formula; space group; system; theory; remark; result; expt.
Co2VN3; Imm2, #44; -; r2SCAN meta-GGA; -; volume per atom 11 Å³ per atom; -
Sr3LaZnRuO8; Amm2; -; r2SCAN meta-GGA; the magnetic order is undecided; "maximum local magnetic moment 1.52 μ_B; magnetization 0.00 T; energetic preference for ferromagnetism over the lowest-lying alternative ordering -7 meV per magnetic atom"; -
TiV47Ga15BC16; P1, #1; -; r2SCAN meta-GGA; -; "ρ_calc 6.43 g/cm³; DOS at EF 0.55 per eV per atom"; -
arsenious oxide; Pccn, #56; -; r²SCAN+rVV10; -; "ρ_calc 4.34 g/cm³; energy relative to competing phases 53 meV atom⁻¹; E_coh per atom 4.15 eV/atom"; "As2O3 (arsenolite, Fd-3m): density = 3.86 g/cm³ (298 K); As2O3 (phase not stated): cohesive energy = 4.16 eV per atom (heats of formation)"
KBaTaNb4O9; P4mm, #99; -; r2SCAN meta-GGA; -; "ρ_calc 6.91 g/cm³; energy relative to competing phases 33 meV atom⁻¹; E_coh per atom 6.60 eV/atom; DOS at EF 0.21 per eV per atom"; -
Mg24Ti5RuN24; P1, #1; -; r²SCANh; -; volume per atom 12 Å³ per atom; -
Hg7Si12O24; P6/mmm, #191; (0001) facet; r2SCAN meta-GGA; -; surface energy per unit area 0.0 J m-2; -
MgCd2Se2S; Cmc2_1, #36; -; r²SCAN+rVV10; -; B0 56 GPa; -
Al2Si2O7; P-1, #2; -; r2SCAN meta-GGA; -; volume per atom 10 Å³ per atom; -
Ca12Al14O33; I-4; (121) surface; r2SCAN meta-GGA; may be polar; surface energy per unit area 1.2 J m-2; -
Ti6WO3; P63/mmc; (10-11) surface; r2SCAN meta-GGA; -; surface energy per unit area 2.3 J m-2; -
Cs11La13N2Se3S20; P1, #1; -; r2SCAN meta-GGA; -; "modulus of rigidity (G) 22 GPa; Young's modulus 56 GPa"; -
CdSiI2F4; I-4; -; HSE06 hybrid DFT; -; "calculated minimum direct energy gap 3.75 eV; calculated band gap including spin-orbit coupling 3.41 eV"; -
Co10Ge3Si7; P2_1, #4; -; r2SCAN meta-GGA; -; "ρ_calc 7.60 g/cm³; energy relative to competing phases 38 meV atom⁻¹; DOS at EF 0.17 per eV per atom"; -
NaLi3V4O12; P1, #1; no spin; r2SCAN meta-GGA; -; formation energy from the elements -2.5 eV/atom; -
Ac2MgGeO6; R32; (10-11) surface; r2SCAN meta-GGA; -; valence band maximum below the vacuum level 5.1 eV; -
LiY2CuSe4; Pmc2_1, #26; -; r2SCAN meta-GGA; -; "ρ_calc 4.86 g/cm³; energy relative to competing phases 33 meV atom⁻¹; E_coh per atom 4.64 eV/atom"; -
Ga2Al2GeSb2Te; C2; -; r²SCAN+rVV10; -; calculated VBM–CBM gap 1.0 eV; -
TlSc2S3; P-3m1, #164; (0001) facet; r²SCAN+rVV10; -; E_vac − EF 2.6 eV; -
CuNb3O8; P2_1/m, #11; -; r²SCAN+U+rVV10; -; formation energy from the elements -2.6 eV/atom; -
Ti6InGa; P-6m2, #187; (0001) facet; DFT (PBEsol); -; surface energy per unit area 2.0 J m-2; -
CuBe3AlO5; P6_3mc, #186; (10-11) facet; r2SCAN meta-GGA; may be polar; surface energy per unit area 1.6 J m-2; -
Ir5Pt6Cu4; P3m1, #156; -; r2SCAN meta-GGA; -; volume per atom 14 Å³ per atom; -
iron rhodium; P4/nmm, #129; -; r2SCAN meta-GGA; -; net magnetic moment μ 2.2 μB per atom; "FeRh (CsCl-type, Pm-3m): saturation moment per atom = 1.85 μB (polycrystal, 52.0 at.% Rh; high-temperature ferromagnetic phase, extrapolated to 0 K, magnetization)"